Calculated properties

We ran PBE0-D3(BJ)/SMD//B3LYP-D4 on the aqueous cleavage of the Si-O bond of Si(OSiH3)F2-OSiH3 (a cluster model of SiO2) by NH2OH (by its O) (3 further explicit waters, etchant at 1 mol/L, associative path) (remark: this method missed its lab check) and found that its Gibbs energy of the reactant complex relative to the separated reactants (25 °C) is 29.0 kJ/mol, its Gibbs energy of the first transition state relative to the separated reactants (Si-O forms, 25 °C) is 40.8 kJ/mol, its Gibbs energy of the first intermediate relative to the separated reactants (adduct, 25 °C) is 4.5 kJ/mol, its Gibbs energy of the second transition state relative to the separated reactants (Si-O forms, 25 °C) is 32.3 kJ/mol, its Gibbs energy of the second intermediate relative to the separated reactants (adduct, 25 °C) is 27.6 kJ/mol and its Gibbs energy of the third transition state relative to the separated reactants (3 H transfers, 25 °C) is 51.8 kJ/mol.
When the rupture of the Si–N linkage upon OH⁻ attack on SiF3–N(SiH3)2 (a molecular model of silicon nitride) in aqueous media (associative pathway, 3 additional explicit waters, etchant concentration 1 mol/L) is calculated with ωB97M-V/SMD//B3LYP-D4 (remark: this method missed its lab check), the Gibbs energy of the reactant complex relative to the separated reactants (25 °C) is 33.8 kJ/mol, the Gibbs energy of the first intermediate relative to the separated reactants (adduct, 25 °C) is -81.8 kJ/mol, the Gibbs energy of the second transition state relative to the separated reactants (Si-O forms, 25 °C) is -40.2 kJ/mol, the Gibbs energy of the second intermediate relative to the separated reactants (adduct, 25 °C) is -44.5 kJ/mol, the Gibbs energy of the third transition state relative to the separated reactants (Si-N breaks and 2 H transfers, 25 °C) is 3.5 kJ/mol and the Gibbs energy of the product complex relative to the separated reactants (25 °C) is -100.1 kJ/mol.
We ran LC-ωPBE-D3(BJ)/SMD//B3LYP-D4 on the cleavage of the Si–O bond by HF in water for the Si(OH)F2-OSi(OH)3 cluster model of SiO2 (associative pathway, 3 additional explicit waters, etchant concentration 1 mol/L) (remark: this method missed its lab check) and found that its Gibbs energy of the reactant complex relative to the separated reactants (25 °C) is 7.7 kJ/mol, its Gibbs energy of the first transition state relative to the separated reactants (Si-F forms, 25 °C) is 35.3 kJ/mol, its Gibbs energy of the first intermediate relative to the separated reactants (adduct, 25 °C) is 8.6 kJ/mol, its Gibbs energy of the second transition state relative to the separated reactants (H transfer, 25 °C) is 30.9 kJ/mol, its Gibbs energy of the second intermediate relative to the separated reactants (adduct, 25 °C) is 29.9 kJ/mol and its Gibbs energy of the product complex relative to the separated reactants (25 °C) is 20.8 kJ/mol.
When the rupture of the Si–N linkage upon OH⁻ attack on Si(NH2)3–NHSiF3 (a molecular model of silicon nitride) in aqueous media (associative pathway, 3 additional explicit waters, etchant concentration 1 mol/L) is calculated with PBE0-D3(BJ)/SMD//B3LYP-D4 (remark: this method missed its lab check), the Gibbs energy of the reactant complex relative to the separated reactants (25 °C) is 12.1 kJ/mol, the Gibbs energy of the first transition state relative to the separated reactants (Si-O forms and H transfer, 25 °C) is 67.5 kJ/mol, the Gibbs energy of the intermediate relative to the separated reactants (adduct, 25 °C) is 31.6 kJ/mol, the Gibbs energy of the second transition state relative to the separated reactants (Si-N breaks, 25 °C) is 52.3 kJ/mol and the Gibbs energy of the product complex relative to the separated reactants (25 °C) is -16.4 kJ/mol.
We ran PBE0-D3(BJ)/SMD//B3LYP-D4 on the aqueous cleavage of the Si-N bond of Si(OH)-NH at a corner of the cage Si4(NH)6, whose other corners bear H (a cluster model of silicon nitride) by water (helped by H3PO4) (3 further explicit waters, etchant at 1 mol/L, associative path) (remark: this method missed its lab check) and found that its Gibbs energy of the reactant complex relative to the separated reactants (25 °C) is -26.0 kJ/mol, its Gibbs energy of the first transition state relative to the separated reactants (Si-O forms, 25 °C) is 4.1 kJ/mol, its Gibbs energy of the first intermediate relative to the separated reactants (adduct, 25 °C) is -39.6 kJ/mol, its Gibbs energy of the second transition state relative to the separated reactants (H transfer, 25 °C) is -20.3 kJ/mol, its Gibbs energy of the second intermediate relative to the separated reactants (adduct, 25 °C) is -44.0 kJ/mol and its Gibbs energy of the third transition state relative to the separated reactants (Si-O forms, 25 °C) is 10.2 kJ/mol.
We ran PBE0-D3(BJ)/SMD//B3LYP-D4 on the aqueous cleavage of the V-O bond of VO(OH)2-OVO(OH)2 (a cluster model of V2O5) by H2O2 (keeping its O-O bond) (3 further explicit waters, etchant at 1 mol/L, a path on which the metal first binds the new group) (remark: this method missed its lab check; includes the metal's uptake of water; the metal may hold too few waters; forms with a further bridge, which can be much lower, were left out) and found that its Gibbs energy of the reactant complex relative to the separated reactants (25 °C) is 17.3 kJ/mol, its Gibbs energy of the first transition state relative to the separated reactants (V-O forms, 25 °C) is 40.1 kJ/mol, its Gibbs energy of the first intermediate relative to the separated reactants (with the bond whole and a new group other than water on the metal, 25 °C) is 36.3 kJ/mol, its Gibbs energy of the second intermediate relative to the separated reactants (with the bond whole and a new group other than water on the metal, 25 °C) is 7.4 kJ/mol, its Gibbs energy of the third transition state relative to the separated reactants (V-O forms and H transfer, 25 °C) is 29.3 kJ/mol and its Gibbs energy of the third intermediate relative to the separated reactants (with the bond whole and a new group other than water on the metal, 25 °C) is -17.4 kJ/mol.
When the aqueous cleavage of the Ga-N bond of GaCl2(H2O)-NH2 (a cluster model of GaN) by HCl (3 further explicit waters, etchant at 1 mol/L, its parts already together, a path on which the metal first binds the new group) is calculated with ωB97M-V/SMD//B3LYP-D4 (remark: this method missed its lab check; includes the metal's uptake of water; the metal may hold too few waters), the Gibbs energy of the reactant complex relative to the separated reactants (25 °C) is -6.9 kJ/mol, the Gibbs energy of the first transition state relative to the separated reactants (Ga-Cl forms, 25 °C) is 14.6 kJ/mol, the Gibbs energy of the intermediate relative to the separated reactants (with the bond whole and a new group other than water on the metal, 25 °C) is -14.2 kJ/mol, the Gibbs energy of the second transition state relative to the separated reactants (Ga-N breaks and H transfer, 25 °C) is 35.4 kJ/mol and the Gibbs energy of the product complex relative to the separated reactants (25 °C) is -29.6 kJ/mol.
When B–F bond cleavage in [B(OH)3-F]⁻ by OH⁻ in aqueous solution (dissociative mechanism, 3 additional explicit waters, etchant concentration 1 mol/L) is calculated with DLPNO-CCSD(T)/CBS//B3LYP-D4 plus ωB97M-V/SMD solvation (remark: this method missed its lab check; continuum solvation is poor at so high a charge), the Gibbs energy of the reactant complex relative to the separated reactants (25 °C) is 38.1 kJ/mol, the Gibbs energy of the first transition state relative to the separated reactants (B-F breaks, 25 °C) is 57.5 kJ/mol, the Gibbs energy of the intermediate relative to the separated reactants (with the bond broken and nothing in its place, 25 °C) is 26.5 kJ/mol, the Gibbs energy of the second transition state relative to the separated reactants (B-O forms and H transfer, 25 °C) is 66.2 kJ/mol and the Gibbs energy of the product complex relative to the separated reactants (25 °C) is 2.8 kJ/mol.
We ran PBE0-D3(BJ)/SMD//B3LYP-D4 on the Ga-O bond-breaking step in the aqueous HCl etching of In, Ga, Zn or Sn oxide (e.g. IGZO or ITO, modeled by the Ga(OH)2(H2O)-OZn(OH)(H2O)2 cluster) (route starting with metal binding of the new group, in 1 M pre-associated etchant with 3 extra explicit solvent waters) (remark: this method missed its lab check; includes the metal's uptake of water; the metal may hold too few waters; forms with a further bridge, which can be much lower, were left out) and found that its Gibbs energy of the reactant complex relative to the separated reactants (25 °C) is -56.7 kJ/mol, its Gibbs energy of the first transition state relative to the separated reactants (Ga-Cl forms, 25 °C) is -26.3 kJ/mol, its Gibbs energy of the intermediate relative to the separated reactants (with the bond whole and a new group other than water on the metal, 25 °C) is -54.7 kJ/mol, its Gibbs energy of the second transition state relative to the separated reactants (Ga-O breaks, 25 °C) is -14.9 kJ/mol and its Gibbs energy of the product complex relative to the separated reactants (25 °C) is -28.8 kJ/mol.
We ran ωB97M-V/C-PCM//B3LYP-D4 on the aqueous cleavage of the Ti-N bond of Ti(OH)3-NHTi(OH)3 (a cluster model of the oxidised surface of a nitride of Ti) by oxalic acid (3 further explicit waters, etchant at 1 mol/L, a path on which the metal first binds the new group) (remark: this method missed its lab check; includes the metal's uptake of water; the metal may hold too few waters; forms with a further bridge, which can be much lower, were left out) and found that its Gibbs energy of the reactant complex relative to the separated reactants (25 °C) is 0.3 kJ/mol, its Gibbs energy of the first transition state relative to the separated reactants (Ti-O forms and H transfer, 25 °C) is -5.0 kJ/mol, its Gibbs energy of the first intermediate relative to the separated reactants (with the bond whole and a new group other than water on the metal, 25 °C) is -24.6 kJ/mol, its Gibbs energy of the second transition state relative to the separated reactants (Ti-O forms, 25 °C) is -7.2 kJ/mol, its Gibbs energy of the second intermediate relative to the separated reactants (with the bond whole and a new group other than water on the metal, 25 °C) is -102.5 kJ/mol and its Gibbs energy of the product complex relative to the separated reactants (25 °C) is -137.4 kJ/mol.
When H3O⁺-mediated Si–Ge bond hydrolysis in SiH2(GeH3)–GeH3 (SiGe cluster model) in aqueous solution (microsolvated by 3 additional H2O, c(etchant) = 1 mol/L, direct path without an adduct) is calculated with PBE0-D3(BJ)/SMD//B3LYP-D4 (remark: this method missed its lab check; probably too high, as the hydronium must stay beside the bond), the Gibbs energy of the reactant complex relative to the separated reactants (25 °C) is 31.3 kJ/mol, the Gibbs energy of the transition state relative to the separated reactants (Si-O forms, Si-Ge breaks and 2 H transfers, 25 °C) is 163.1 kJ/mol and the Gibbs energy of the product complex relative to the separated reactants (25 °C) is 7.2 kJ/mol.
When the aqueous cleavage of the Si-Ge bond of SiH3-GeH3 (a cluster model of SiGe) by HF (3 further explicit waters, etchant at 1 mol/L, associative path) is calculated with ωB97M-V/SMD//B3LYP-D4 (remark: this method missed its lab check), the Gibbs energy of the reactant complex relative to the separated reactants (25 °C) is 29.4 kJ/mol, the Gibbs energy of the first transition state relative to the separated reactants (Si-F forms and 2 H transfers, 25 °C) is 80.0 kJ/mol, the Gibbs energy of the intermediate relative to the separated reactants (adduct, 25 °C) is 77.9 kJ/mol, the Gibbs energy of the second transition state relative to the separated reactants (Si-Ge breaks and 2 H transfers, 25 °C) is 85.1 kJ/mol and the Gibbs energy of the product complex relative to the separated reactants (25 °C) is -50.1 kJ/mol.
When aqueous-phase Si–Si bond scission by water (aided by H3PO4) in the SiH2(SiH3)-SiH3 cluster model of Si (microsolvated by 3 additional H2O, c(etchant) = 1 mol/L, direct path without an adduct) is calculated with r²SCAN-D4/SMD//B3LYP-D4 (remark: this method missed its lab check), the Gibbs energy of the reactant complex relative to the separated reactants (25 °C) is 27.1 kJ/mol, the Gibbs energy of the transition state relative to the separated reactants (Si-O forms, Si-Si breaks and 3 H transfers, 25 °C) is 139.7 kJ/mol and the Gibbs energy of the product complex relative to the separated reactants (25 °C) is -23.0 kJ/mol.
When the aqueous cleavage of the Ge-Si bond of Ge(SiH3)(OH)2-SiH3 (a cluster model of SiGe) by F⁻ (no further explicit waters, etchant at 1 mol/L, associative path) is calculated with LC-ωPBE-D3(BJ)/SMD//B3LYP-D4 (remark: this method missed its lab check; with so few waters the separated reactants lie too high, so the etchant seems too reactive), the Gibbs energy of the reactant complex relative to the separated reactants (25 °C) is -21.0 kJ/mol, the Gibbs energy of the first transition state relative to the separated reactants (Ge-F forms, 25 °C) is -7.6 kJ/mol, the Gibbs energy of the first intermediate relative to the separated reactants (adduct, 25 °C) is -21.8 kJ/mol, the Gibbs energy of the second transition state relative to the separated reactants (Ge-Si breaks, 25 °C) is 62.1 kJ/mol, the Gibbs energy of the second intermediate relative to the separated reactants (with the bond broken and a new group on the center, 25 °C) is 56.8 kJ/mol and the Gibbs energy of the third transition state relative to the separated reactants (H transfer, 25 °C) is 64.5 kJ/mol.
When Si nitride Si-N bond cleavage by F⁻ (Si(OH)3-NH2 cluster, water as solvent) (1 further explicit water, etchant at 1 mol/L, associative path) is calculated with r²SCAN-D4/SMD//B3LYP-D4 (remark: this method missed its lab check; with so few waters the separated reactants lie too high, so the etchant seems too reactive), the Gibbs energy of the reactant complex relative to the separated reactants (25 °C) is -17.7 kJ/mol, the Gibbs energy of the first transition state relative to the separated reactants (Si-F forms, 25 °C) is 6.2 kJ/mol, the Gibbs energy of the first intermediate relative to the separated reactants (adduct, 25 °C) is -8.4 kJ/mol, the Gibbs energy of the second transition state relative to the separated reactants (H transfer, 25 °C) is 0.1 kJ/mol, the Gibbs energy of the second intermediate relative to the separated reactants (adduct, 25 °C) is -3.3 kJ/mol and the Gibbs energy of the third intermediate relative to the separated reactants (adduct, 25 °C) is -10.7 kJ/mol.
We ran ωB97M-V/C-PCM//B3LYP-D4 on SiF3–CH3 + HF2⁻(aq) (Si–C cleavage, low-k SiCOH cluster model) (associative pathway, 3 additional explicit waters, etchant concentration 1 mol/L) (remark: this method missed its lab check) and found that its Gibbs energy of the reactant complex relative to the separated reactants (25 °C) is 33.5 kJ/mol, its Gibbs energy of the first transition state relative to the separated reactants (Si-F forms, 25 °C) is 34.7 kJ/mol, its Gibbs energy of the first intermediate relative to the separated reactants (adduct, 25 °C) is 11.4 kJ/mol, its Gibbs energy of the second transition state relative to the separated reactants (Si-F forms and H transfer, 25 °C) is 36.6 kJ/mol, its Gibbs energy of the second intermediate relative to the separated reactants (adduct, 25 °C) is 40.8 kJ/mol and its Gibbs energy of the third transition state relative to the separated reactants (Si-C breaks and 2 H transfers, 25 °C) is 113.4 kJ/mol.
We ran LC-ωPBE-D3(BJ)/SMD//B3LYP-D4 on the aqueous cleavage of the Ga-P bond of Ga(OH)2(H2O)-PH2 (a cluster model of GaP) by water (3 further explicit waters, in pure water, hydrolysis) (remark: this method missed its lab check; includes the metal's uptake of water; the metal may hold too few waters) and found that its Gibbs energy of the reactant complex relative to the separated reactants (25 °C) is -5.1 kJ/mol, its Gibbs energy of the first transition state relative to the separated reactants (H transfer, 25 °C) is 51.8 kJ/mol, its Gibbs energy of the intermediate relative to the separated reactants (with the bond whole and no new group other than water on the metal, 25 °C) is 3.6 kJ/mol and its Gibbs energy of the product complex relative to the separated reactants (25 °C) is -11.3 kJ/mol.
We ran ωB97M-V/C-PCM//B3LYP-D4 on the aqueous cleavage of the Zr-N bond of ZrF3-NHZr(OH)3 (a cluster model of the oxidised surface of a nitride of Zr) by OH⁻ (3 further explicit waters, etchant at 1 mol/L, hydrolysis) (remark: this method missed its lab check; includes the metal's uptake of water; the metal may hold too few waters; forms with a further bridge, which can be much lower, were left out) and found that its Gibbs energy of the reactant complex relative to the separated reactants (25 °C) is -238.9 kJ/mol, its Gibbs energy of the transition state relative to the separated reactants (Zr-N breaks, 25 °C) is -193.8 kJ/mol and its Gibbs energy of the product complex relative to the separated reactants (25 °C) is -298.7 kJ/mol.
We ran DLPNO-CCSD(T)/CBS//B3LYP-D4 plus ωB97M-V/SMD solvation on the aqueous reaction of HF with Si(NH2)2(OH)–NHSiH3 (a molecular model of silicon nitride) to cleave the Si–N linkage (associative pathway, 3 additional explicit waters, etchant concentration 1 mol/L) (remark: this method missed its lab check) and found that its Gibbs energy of the reactant complex relative to the separated reactants (25 °C) is 0.9 kJ/mol, its Gibbs energy of the first transition state relative to the separated reactants (Si-O forms, 25 °C) is 26.9 kJ/mol, its Gibbs energy of the first intermediate relative to the separated reactants (adduct, 25 °C) is 3.7 kJ/mol, its Gibbs energy of the second intermediate relative to the separated reactants (adduct, 25 °C) is -5.3 kJ/mol, its Gibbs energy of the third transition state relative to the separated reactants (3 H transfers, 25 °C) is 26.4 kJ/mol and its Gibbs energy of the third intermediate relative to the separated reactants (adduct, 25 °C) is -44.3 kJ/mol.
We ran ωB97M-V/SMD//B3LYP-D4 on the aqueous cleavage of the Ge-Si bond of GeHF2-SiH3 (a cluster model of SiGe) by water (3 further explicit waters, in pure water, associative path) (remark: this method missed its lab check) and found that its Gibbs energy of the reactant complex relative to the separated reactants (25 °C) is 15.3 kJ/mol, its Gibbs energy of the first transition state relative to the separated reactants (Ge-O forms and H transfer, 25 °C) is 64.6 kJ/mol, its Gibbs energy of the intermediate relative to the separated reactants (adduct, 25 °C) is 33.9 kJ/mol, its Gibbs energy of the second transition state relative to the separated reactants (Ge-Si breaks and H transfer, 25 °C) is 165.8 kJ/mol and its Gibbs energy of the product complex relative to the separated reactants (25 °C) is -5.6 kJ/mol.
We ran ωB97M-V/SMD//B3LYP-D4 on hydrolytic cleavage of the silicon–oxygen bond of the SiO2 model compound Si(OH)3-OSi(OH)3 by H2O in an aqueous medium (associative route in pure H₂O, 4 explicit waters in addition to the reactants) (remark: this method missed its lab check) and found that its Gibbs energy of the reactant complex relative to the separated reactants (25 °C) is 3.0 kJ/mol, its Gibbs energy of the intermediate relative to the separated reactants (adduct, 25 °C) is 78.0 kJ/mol and its Gibbs energy of the product complex relative to the separated reactants (25 °C) is 20.3 kJ/mol.
When the aqueous cleavage of the Ge-O bond of Ge(OH)3-OSiH3 (a cluster model of SiGe's oxide) by H2O2 (keeping its O-O bond) (associative pathway, 3 additional explicit waters, etchant concentration 1 mol/L) is calculated with ωB97M-V/SMD//B3LYP-D4 (remark: this method missed its lab check), the Gibbs energy of the reactant complex relative to the separated reactants (25 °C) is 21.9 kJ/mol, the Gibbs energy of the first transition state relative to the separated reactants (Ge-O forms and H transfer, 25 °C) is 51.1 kJ/mol, the Gibbs energy of the intermediate relative to the separated reactants (adduct, 25 °C) is 48.7 kJ/mol, the Gibbs energy of the second transition state relative to the separated reactants (Ge-O breaks and H transfer, 25 °C) is 70.9 kJ/mol and the Gibbs energy of the product complex relative to the separated reactants (25 °C) is 40.9 kJ/mol.
We ran r²SCAN-D4/SMD//B3LYP-D4 on Si(OH)3–CH3 + NH2O⁻(aq) (Si–C cleavage, low-k SiCOH cluster model) (associative pathway, 3 additional explicit waters, etchant concentration 1 mol/L) (remark: this method missed its lab check) and found that its Gibbs energy of the reactant complex relative to the separated reactants (25 °C) is -17.0 kJ/mol, its Gibbs energy of the first transition state relative to the separated reactants (Si-O forms, 25 °C) is 26.0 kJ/mol, its Gibbs energy of the intermediate relative to the separated reactants (adduct, 25 °C) is 21.1 kJ/mol, its Gibbs energy of the second transition state relative to the separated reactants (Si-C breaks and H transfer, 25 °C) is 121.5 kJ/mol and its Gibbs energy of the product complex relative to the separated reactants (25 °C) is -96.3 kJ/mol.
When the aqueous cleavage of the Si-N bond of Si(NH2)2F-NHSiH3 (a cluster model of silicon nitride) by acid hydrolysis with H3O⁺ (no further explicit waters, etchant at 1 mol/L, associative path) is calculated with r²SCAN-D4/SMD//B3LYP-D4 (remark: this method missed its lab check; with so few waters the separated reactants lie too high, so the etchant seems too reactive), the Gibbs energy of the reactant complex relative to the separated reactants (25 °C) is -71.1 kJ/mol, the Gibbs energy of the first transition state relative to the separated reactants (Si-O forms and H transfer, 25 °C) is -17.9 kJ/mol, the Gibbs energy of the first intermediate relative to the separated reactants (adduct, 25 °C) is -141.9 kJ/mol, the Gibbs energy of the second transition state relative to the separated reactants (H transfer, 25 °C) is -21.2 kJ/mol, the Gibbs energy of the second intermediate relative to the separated reactants (adduct, 25 °C) is -118.5 kJ/mol and the Gibbs energy of the third transition state relative to the separated reactants (Si-N breaks, 25 °C) is -88.9 kJ/mol.